DFT results

Compound	Space group	Method	Average net Bader charge per Gd atom [e]	Average net Bader charge per Bi atom [e]	Average net Bader charge per O atom [e]	Average net Bader charge per Br atom [e]
GdBi2O4Br	P4/mmm	r2SCAN meta-GGA	2.21	1.87	-1.30	-0.72